DFT results

We ran optB86b-vdW on GeMg2PSb3Si (space group P1) and found that its formation energy per atom is -0.11 eV per atom.
We ran PBEsol on the lead mercury telluride Pb3HgTe4 (space group Cmmm) and found that its formation energy per atom is -0.26 eV per atom.
We ran HSE06 on WCo2 intermetallic (space group Cmcm) and found that its formation energy per atom is 0.59 eV per atom.
We ran WC on the calcium aluminum fluoride CaAlF6 (space group Fm-3m) and found that its formation energy per atom is -3.14 eV per atom.
When AsGaInSb (space group R3m) is calculated with HSE06, the formation energy per atom is -0.27 eV per atom.
When Cs2Na3LiBiAs (space group Pm) is calculated with r2SCAN+D3(BJ), the formation energy per atom is -0.54 eV per atom.
We ran WC on As2Ba3H3Mg3Sb (space group R3) and found that its formation energy per atom is -0.82 eV per atom.
When AgSSeTl (space group I212121) is calculated with PET-OMAD-S (machine-learned potential), the formation energy per atom is -0.15 eV per atom.
When Pd2Ga3 intermetallic (space group P-3m1) is calculated with LAK, the formation energy per atom is -0.46 eV per atom.
We ran SCAN+rVV10 on Sr2IrCu intermetallic (space group R3m) and found that its formation energy per atom is -0.19 eV per atom.
When TaNbW4Mo2 (space group P-4m2) is calculated with r2SCAN, the formation energy per atom is -0.10 eV per atom.
We ran HSE06 on BaCaZn2Al2 intermetallic (space group P-3m1) and found that its formation energy per atom is -0.26 eV per atom.